Computed values

At the ωB97M-V/SMD//B3LYP-D4 level, the first transition state for cleavage of the In–As bond in the InAs cluster model In(OH)<sub>2</sub>(H<sub>2</sub>O)-AsH<sub>2</sub> by OH⁻ in aqueous solution (4 further explicit waters, etchant at 1 mol/L, hydrolysis; at this point: In-As breaks) shows a In-As Wiberg bond order (bond to the leaving group) of 0.12, an intrinsic atomic orbital charge on the central In of 1.53 e and an intrinsic atomic orbital charge on the leaving As of -0.63 e.
At the ωB97M-V/SMD//B3LYP-D4 level, transition state 3 in the aqueous-phase In–As scission of the InAs model cluster In(OH)<sub>2</sub>(H<sub>2</sub>O)-AsH<sub>2</sub> by H<sub>2</sub>SO<sub>4</sub> (3 further explicit waters, etchant at 1 mol/L, its parts already together, a path on which the metal first binds the new group; at this point: In-As breaks) shows a In-As Wiberg bond order (bond to the leaving group) of 0.24, an intrinsic atomic orbital charge on the central In of 1.50 e and an intrinsic atomic orbital charge on the leaving As of 0.20 e.
According to ωB97M-V/SMD//B3LYP-D4, the second transition state in the aqueous oxidation of the In-As bond of In(OH)2(H2O)-AsH2 (a cluster model of InAs) by H2O2 (4 further explicit waters, etchant at 1 mol/L, multistep oxidation; at this point: 2 H transfers) has a In-As Wiberg bond order (bond to the leaving group) of 0.60, an intrinsic atomic orbital charge on the central In of 1.44 e and an intrinsic atomic orbital charge on the leaving As of 0.78 e.